{"compound": "bare Ru(0001) surface", "system": "reaction [C5H14NSi]* + CoCp2 → C5H5* + [C5H14NSi]Co(C5H5)* (CoCp2 = bis(cyclopentadienyl)cobalt) at a full inhibitor layer of (dimethylamino)trimethylsilane (bound by SiMe3(NMe2) → SiC5H14N* + ½ H2; 1.9 per nm²), 1.57 nm² cell, gas at 10 Pa", "method": "transition-state theory on optB88-vdW//r2SCAN+rVV10", "remark": "not checked against measurements; from a constrained structure, not a true saddle; its electronic state is in doubt; with estimated vibrations", "decadic logarithm of the rate coefficient in s⁻¹ for reaction out of the adsorbed state at 250 °C": -25.5}
{"compound": "bare Cu(111) surface", "system": "reaction HfCp2Me2 → HfC11H13* + CH3* (HfCp2Me2 = bis(cyclopentadienyl)dimethylhafnium) at a full inhibitor layer of acetic acid (bound by AcOH → C2H3O2* + ½ H2; 6.7 per nm²), less one molecule per cell,, 1.48 nm² cell, gas at 10 Pa", "method": "transition-state theory on r2SCAN+rVV10", "remark": "not checked against measurements; an unconfirmed saddle; the inhibitors move aside, over an unknown barrier; with estimated vibrations", "log10 of the net turnover frequency in s⁻¹ at 150 °C, neglecting competing reactions": -18.0, "log10 of the net turnover frequency in s⁻¹ at 250 °C, neglecting competing reactions": -14.9, "log10 of the net turnover frequency in s⁻¹ at 350 °C, neglecting competing reactions": -12.8}
{"compound": "OH-terminated amorphous SiO2 (4.1 OH nm⁻²)", "system": "tetrakis(dimethylamido)hafnium adsorbed on a full inhibitor layer of (dimethylamino)dimethyl(octyl)silane (bound by SiMe2(nOct)(NMe2) + H* → SiC10H23* + C2H7N; 2.8 per nm²), 1.45 nm² cell, gas at 10 Pa", "method": "transition-state theory on optB88-vdW//r2SCAN+rVV10", "remark": "not checked against measurements; one patch of a glass that a learned potential made; the slab has a lower form; with estimated vibrations", "log10 θ_mol,eq (fractional, non-reactive) at 250 °C": -3.4}
{"compound": "TiN(100) (clean surface)", "system": "reaction [CH3O]* + Mo(cht)(CO)3 → [CH3O]Mo(cht)(CO)2* + CO (Mo(cht)(CO)3 = tricarbonyl(cycloheptatriene)molybdenum) at a full inhibitor layer of trimethoxy(propyl)silane (bound by Si(nPr)(OMe)3 → SiC5H13O2* + CH3O*; 1.7 per nm²), less one molecule per cell,, 1.78 nm² cell, gas at 10 Pa", "method": "transition-state theory on r2SCAN+rVV10", "remark": "not checked against measurements; a spectator ligand has slipped on or left its metal; an unconfirmed saddle; with estimated vibrations", "Arrhenius activation energy at 250 °C, relative to the adsorbed state [eV]": 1.35, "log10 of the pre-exponential factor for the reaction from the adsorbed state in s⁻¹ at 250 °C": 13.1, "decadic logarithm of the rate coefficient in s⁻¹ for reaction out of the adsorbed state at 250 °C": 0.1, "log10 of the reverse rate constant in s⁻¹ at 250 °C": 10.8, "log10 of the fraction of impinging molecules that react at 250 °C": -4.5}
{"compound": "TiC(100) (clean surface)", "system": "reaction HfCp(NMe2)3 → Hf(NMe2)3* + C5H5* (HfCp(NMe2)3 = (cyclopentadienyl)tris(dimethylamido)hafnium), 1.21 nm² cell, gas at 10 Pa", "method": "transition-state theory on optB88-vdW//r2SCAN+rVV10", "remark": "r2SCAN+rVV10 missed its lab check on sticking probabilities; a higher saddle may lie on the way; a structure isn't fully relaxed; the saddle covers only part of the step; with estimated vibrations", "decadic logarithm of the rate coefficient in s⁻¹ for reaction out of the adsorbed state at 250 °C": 2.9}
{"compound": "amorphous HfO2 with 6.7 OH per nm²", "system": "tetrakis(dimethylamido)hafnium adsorbed on a full inhibitor layer of butyl(dimethylamino)dimethylsilane (bound by SiMe2(nBu)(NMe2) + H* → SiC6H15* + C2H7N; 2.5 per nm²), 1.19 nm² cell", "method": "r2SCAN+rVV10", "remark": "one patch of a glass that a learned potential made", "shortest H···H distance between the molecule and an inhibitor [Å]": 2.13, "z-position of the precursor Hf relative to the top heavy atom of the undisturbed layer [Å]": 0.9, "total Bader charge of the adsorbed molecule [e]": 0.01}
{"compound": "Si(100)(2×1) saturated with one NH2/H pair per dimer (all NH2 on one side of the row)", "system": "tetrakis(dimethylamido)hafnium adsorbed on a full inhibitor layer of butanethiol (bound by BuSH + NH2* → C4H9S* + NH3; 3.4 per nm²), 1.18 nm² cell", "method": "ωB97M-V//r2SCAN+rVV10", "remark": "not checked against measurements", "adsorption energy for molecular (undissociated) adsorption, negative if favourable [eV]": -0.75}
{"compound": "bare W(110)", "system": "reaction Hf(MeCp)2Me(OMe) → C14H19HfO* + H* (by C-H scission; Hf(MeCp)2Me(OMe) = methoxo(methyl)bis(methylcyclopentadienyl)hafnium) at a full inhibitor layer of butanethiol (bound by BuSH → C4H9S* + ½ H2; 6.1 per nm²), 1.48 nm² cell, gas at 10 Pa", "method": "transition-state theory on optB88-vdW//r2SCAN+rVV10", "remark": "not checked against measurements; from a constrained structure, not a true saddle; the final products' energy is unknown; with estimated vibrations", "log10 of the net turnover frequency in s⁻¹ at 150 °C, neglecting competing reactions": -88.2, "log10 of the net turnover frequency in s⁻¹ at 250 °C, neglecting competing reactions": -72.2, "log10 of the net turnover frequency in s⁻¹ at 350 °C, neglecting competing reactions": -61.3}
{"compound": "hydroxylated hexagonal La2O3(0001), with 10.0 OH per nm²", "system": "bis(ethylcyclopentadienyl)ruthenium adsorbed, 1.20 nm² cell", "method": "transition-state theory on rev-vdW-DF2//r2SCAN+rVV10", "remark": "not checked against measurements; the slab has a lower form; the surface has many forms, and lower ones may exist", "Arrhenius Ea for molecular desorption at 250 °C [eV]": 0.70, "log10 of the molecular desorption rate constant in s⁻¹ at 150 °C": 9.4, "log10 of the molecular desorption rate constant in s⁻¹ at 250 °C": 11.0, "log10 of the molecular desorption rate constant in s⁻¹ at 350 °C": 12.0, "log10 of the molecular desorption rate constant in s⁻¹ at 450 °C": 12.8}